First-principles data

| Compound | System | Method | Remark | Shortest W–W bond [angstrom] | max. W-W bond distance [angstrom] | Interatomic distance of the W-Cl bond (substrate to adsorbate) [angstrom] |
|---|---|---|---|---|---|---|
| clean (110) surface of tungsten | surface W atom (bonded to 10 W, and to Cl of the adsorbate; 0.1 Å above the adsorbate-free surface's top heavy atom; one of 2 alike) beside the adsorbed product of the step MoO2Cl2 → MoOCl2* + O*, at a coverage of 0.88/nm² | r2SCAN+rVV10 | the product may have lower forms | 2.64 | 3.19 | 2.55 |